Calculated properties

formula  space group  case  theory  result
AgAlSiTe2Se2  C2  -  HSE06  bulk elastic modulus 31 GPa
PdAg2  I4/mmm  (001) surface, 17.8 Å film  LDA  density of electronic states g(E) within roughly 0.2 eV on either side of the Fermi level 0.350 states/eV per atom